DFT results

optB86b-vdW run on Ru2NiGeSi2 in P4/mmm finished: min. optical phonon freq. at Γ (imag. as negative) = 97.52 cm^-1
MACE-MPA-0 (machine-learned potential) run on BaSrYFeO6 in F-43m, cubic finished: min. optical phonon freq. at Γ (imag. as negative) = -90.39 cm^-1
MACE-MPA-0 (machine-learned potential) run on Na2Co2TeO6 in C2/m finished: min. optical phonon freq. at Γ (imag. as negative) = 53.63 cm^-1
PET-OMat-S (machine-learned potential) run on La2CoAg in P21/m, monoclinic (remark: doubtful: it relaxed to a cell whose proportions differ from the given one's by over 8%) finished: min. optical phonon freq. at Γ (imag. as negative) = 37.81 cm^-1